Simulation summary

Compound	Symmetry	Method	Elastic stiffness C11 [GPa]	Elastic stiffness C12 [GPa]	Elastic stiffness C13 [GPa]	Elastic stiffness C33 [GPa]	Elastic stiffness C44 [GPa]
La3HfP5	P63/mcm, #193	r²SCAN	148	56.6	49.1	119	49.5